Within DFT-r2SCAN, tetragonal Ni$_{5}$SiB$_{2}$ (space group I4/mcm) is found to have a bulk modulus K of 230 GPa. Within DFT-r2SCAN, tetragonal Ag$_{2}$HgZnF$_{4}$ (space group I$\bar{4}$2m) is found to have a cell volume per atom of 17 Å^3/atom. Within DFT-r2SCAN, tetragonal CaLa$_{2}$Fe$_{3}$Ru$_{3}$Si$_{6}$ (space group I$\bar{4}$m2) is found to have an enthalpy of formation of -0.6 eV/atom. Within r2SCAN+U, triclinic V$_{4}$Si$_{4}$O$_{13}$ (space group P$\bar{1}$) is found to have a mass density of 3.68 g/cm³ and an E$_{compound}$ − E$_{competing}$ phases of 78 meV atom⁻¹. Within DFT-HSE06, monoclinic Cs$_{5}$Au$_{5}$HgBi$_{4}$ (space group P2/m) is found to have a calculated E$_{g}$^dir of 1.53 eV and a calculated band gap in the presence of spin-orbit coupling of 1.29 eV. Ca2Cu3Mn3Tc8O24 (space group Pm-3) was studied in r2SCAN+U, where its G equals 91 GPa and its tensile modulus equals 239 GPa. Within DFT-r2SCAN, hexagonal Cu$_{2}$HfO$_{3}$ (space group P6$_{3}$cm) is found to have a calculated energy gap of 1.9 eV. Within r2SCAN+rVV10, monoclinic Cu$_{3}$SnO$_{5}$ (space group P2$_{1}$) is found to have a mass density of 6.73 g/cm³, an E$_{compound}$ − E$_{competing}$ phases of 37 meV atom⁻¹ and a cohesion energy of 4.49 eV/atom.